formula & case & theory & remark & result \\
\hline
amorphous SiO$_{2}$ film surface with an areal OH density of 4.1/nm² & reaction O-H* + LaCp3 → O-La(C5H5)2* + CpH (LaCp3 = tris(cyclopentadienyl)lanthanum) at a full inhibitor layer of (dimethylamino)trimethylsilane (bound by SiMe3(NMe2) + H* → SiC3H9* + C2H7N; 2.8 per nm²), less one molecule per cell,, 1.45 nm² cell & rev-vdW-DF2//r²SCAN+rVV10 & not checked against measurements; one patch of a glass that a learned potential made; the slab has a lower form & transition-state energy (relative to the separated reactants) -0.12 eV; activation barrier (from the adsorbed state) 0.71 eV; shift of the transition-state energy by the inhibitor (inhibited less uninhibited surface, each at its best site) 0.61 eV; reaction energy (from the separated reactants to the adsorbed products) -0.52 eV; reaction energy (from the separated reactants to the separated products) -0.33 eV \\
clean Ru(0001) & reaction Ru(tmm)(CO)3 → Ru(tmm)(CO)2* + CO* (Ru(tmm)(CO)3 = tricarbonyl(trimethylenemethane)ruthenium) at a full inhibitor layer of benzenethiol (bound by PhSH → C6H5S* + ½ H2; 1.9 per nm²), less one molecule per cell,, 1.57 nm² cell & rev-vdW-DF2//r²SCAN+rVV10 & not checked against measurements; an unconfirmed saddle; the inhibitors move aside, over an unknown barrier & transition-state energy (relative to the separated reactants) -3.12 eV; activation barrier (from the adsorbed state) 0.02 eV; shift of the transition-state energy by the inhibitor (inhibited less uninhibited surface, each at its best site) 0.22 eV \\
aminated monoclinic HfO$_{2}$(001) surface with 3.8 NH$_{2}$ and 3.8 OH groups per nm² (all in bridging sites) & reaction Mo(CO)6 → MoC6O6* (in which its C bonds to the surface's O), 1.06 nm² cell, gas at 10 Pa & transition-state theory on optB88-vdW//r²SCAN+rVV10 & r2SCAN+rVV10 missed its lab check on sticking probabilities; the product can fall back, so it assumes a further step that takes 1 s; the slab has a lower form; with estimated vibrations & log10 of the net rate per site in s⁻¹, ignoring competing reactions (150 °C) -12.8; log10 of the net rate per site in s⁻¹, ignoring competing reactions (250 °C) -13.1; log10 of the net rate per site in s⁻¹, ignoring competing reactions (350 °C) -13.3; log10 of the net rate per site in s⁻¹, ignoring competing reactions (450 °C) -13.5 \\
bare cubic TaN(100), distorted & reaction Hf(NMe2)4 → Hf(NMe2)3* + NMe2* (Hf(NMe2)4 = tetrakis(dimethylamido)hafnium) at a full inhibitor layer of 3-hexyne (bound by hexyne → C6H9* + ½ H2; 3.2 per nm²), less one molecule per cell,, 1.54 nm² cell & optB88-vdW//r²SCAN+rVV10 & not checked against measurements; from a constrained structure, not a true saddle; its electronic state is in doubt; the ideal slab's distortion is peculiar to this cell & transition-state energy (relative to the separated reactants) 0.31 eV; activation barrier (from the adsorbed state) 1.54 eV; shift of the transition-state energy by the inhibitor (inhibited less uninhibited surface, each at its best site) 3.15 eV \\
clean Cu(100) & reaction HfCp(NMe2)3 → C11H22HfN3* + H* (by C-H scission; HfCp(NMe2)3 = (cyclopentadienyl)tris(dimethylamido)hafnium), 1.01 nm² cell, gas at 10 Pa & transition-state theory on rev-vdW-DF2//r²SCAN+rVV10 & this method missed its lab check on sticking probabilities; assumes that the H is carried off; crowded by its periodic images; the adsorbed molecule has a nearly broken bond & log10 of the net rate per site in s⁻¹, ignoring competing reactions (150 °C) -4.0; log10 of the net rate per site in s⁻¹, ignoring competing reactions (250 °C) -4.2; log10 of the net rate per site in s⁻¹, ignoring competing reactions (350 °C) -4.3; log10 of the net rate per site in s⁻¹, ignoring competing reactions (450 °C) -4.4 \\
Si-OH/Ge-H-terminated Si$_{0.5}$Ge$_{0.5}$(100), every dimer having OH on its Si and H on its Ge, on alternate sides of the row & reaction O-H* + MoO2Cl2 → O-MoO2Cl* + HCl at a full inhibitor layer of (dimethylamino)trimethylsilane (bound by SiMe3(NMe2) + H* → SiC3H9* + C2H7N; 3.3 per nm²), less one molecule per cell,, 1.22 nm² cell, gas at 10 Pa & transition-state theory on optB88-vdW//r²SCAN+rVV10 & not checked against measurements; one random arrangement of the alloy; with estimated vibrations & Arrhenius activation energy of the reaction from the adsorbed state (400 °C) 0.66 eV; log10 of the rate constant of the reaction from the adsorbed state in s⁻¹ (400 °C) 8.3; log10 of the reverse rate constant in s⁻¹ (400 °C) 10.7; log10 of the reaction probability per collision (400 °C) -3.1 \\
bare TiN(100) & bis(cyclopentadienyl)nickel adsorbed, 1.16 nm² cell & RPBE//r²SCAN+rVV10 & not checked against measurements; the adsorbed molecule has a nearly broken bond & molecular adsorption energy (negative if bound) 0.05 eV \\
clean Mo(110) & reaction Mo(CO)6 → Mo(CO)5* + CO* at a full inhibitor layer of 2,2,6,6-tetramethyl-3,5-heptanedione (enol) (bound by Hthd → C11H19O2* + ½ H2; 1.3 per nm²), 1.54 nm² cell, gas at 10 Pa & transition-state theory on r²SCAN+rVV10 & not checked against measurements; from a constrained structure, not a true saddle; the rate leaves out the wait in a deeper state, so may be far too fast; the top may be a constrained point on the way into the layer; with estimated vibrations & log10 of the reverse rate constant in s⁻¹ (250 °C) -29.6; log10 of the reaction probability per collision (250 °C) -2.6 \\
β-Si$_{3}$N$_{4}$(0001) with 6.0 OH/nm² and 6.0 NH/nm² & reaction Mo(PhEt)2 → Mo(PhEt)* + PhEt (Mo(PhEt)2 = bis(ethylbenzene)molybdenum), 1.50 nm² cell & r²SCAN+rVV10 & the slab has a lower form & Bader charge of the reacting O atom at the transition state -1.48 e; Bader charge of the reacting Mo atom at the transition state 1.15 e \\
wurtzite CoO(0001) with 5.7 bridging OH per nm² (a model of native cobalt oxide) & reaction O-H* + HfCp(NMe2)3 → O-Hf(NMe2)3* + CpH (HfCp(NMe2)3 = (cyclopentadienyl)tris(dimethylamido)hafnium), 1.40 nm² cell & r²SCAN+rVV10 & - & Bader charge of the reacting H atom at the transition state 0.34 e; Bader charge of the reacting Hf atom at the transition state 2.55 e \\
bare W(110) & reaction [C4H9S]* + AlCl3 → Cl* + [C4H9S]AlCl2* at a full inhibitor layer of butanethiol (bound by BuSH → C4H9S* + ½ H2; 6.1 per nm²), less one molecule per cell,, 1.48 nm² cell, gas at 10 Pa & transition-state theory on rev-vdW-DF2//r²SCAN+rVV10 & not checked against measurements; from a constrained structure, not a true saddle; other bonds change too; the reference layer relaxed to a lower form; the top may be a constrained point on the way into the layer; with estimated vibrations & log10 of the reverse rate constant in s⁻¹ (250 °C) -2.3 \\
disordered RuO2 layer on Ru(0001), with 3.8 OH per nm² (a model of ruthenium's native oxide), carrying the product of O-H* + RuO4 → O-RuO3(OH)* & H2 adsorbed, 1.57 nm² cell, gas at 10 Pa & transition-state theory on rev-vdW-DF2//r²SCAN+rVV10 & not checked against measurements; its electronic state is in doubt; one patch of a glass that a learned potential made; the reference surface relaxed to a lower form & log10 of the equilibrium fractional coverage by the intact molecule, ignoring reactions (250 °C) -10.9 \\
amorphous Al$_{2}$O$_{3}$ film surface with an areal OH density of 7.2/nm² & reaction C6H12BO3* + H* → C6H13BO3 at a full inhibitor layer of pinacolborane (bound by HBpin + H* → BC6H12O2* + H2; 2.7 per nm²), 1.11 nm² cell & transition-state theory on HSE06-D3(BJ)//r²SCAN+rVV10 & r2SCAN+rVV10 missed its lab check on layers' densities and losses; one patch of a glass that a learned potential made; the slab has a lower form & log10 of the net rate per site in s⁻¹, ignoring competing reactions (150 °C) 2.0; log10 of the net rate per site in s⁻¹, ignoring competing reactions (250 °C) 5.3; log10 of the net rate per site in s⁻¹, ignoring competing reactions (350 °C) 7.3; log10 of the net rate per site in s⁻¹, ignoring competing reactions (450 °C) 8.5 \\
clean Co(0001) & reaction Ru(tmm)(CO)3 → Ru(tmm)(CO)2* + CO* (Ru(tmm)(CO)3 = tricarbonyl(trimethylenemethane)ruthenium) at a full inhibitor layer of butylphosphonic acid (bound by BuPO3H2 → PC4H10O3* + ½ H2; 5.4 per nm²), 1.47 nm² cell, gas at 10 Pa & transition-state theory on r²SCAN+rVV10 & not checked against measurements; a surface atom is drawn up, over an unknown barrier; from a constrained structure, not a true saddle; the final products' energy is unknown; with estimated vibrations & log10 of the net rate per site in s⁻¹, ignoring competing reactions (150 °C) -45.5; log10 of the net rate per site in s⁻¹, ignoring competing reactions (250 °C) -37.0; log10 of the net rate per site in s⁻¹, ignoring competing reactions (350 °C) -31.2 \\
clean C54-TiSi$_{2}$(001) surface & H2O adsorbed on a full inhibitor layer of acetylacetone (enol) (bound by Hacac → C5H7O2* + H*; 2.6 per nm²), 1.57 nm² cell, gas at 10 Pa & transition-state theory on optB88-vdW//r²SCAN+rVV10 & r2SCAN+rVV10 missed its lab check on layers' densities and losses; includes a rearrangement of the surface; the slab has a lower form & log10 of the equilibrium fractional coverage by the intact molecule, ignoring reactions (250 °C) -8.3 \\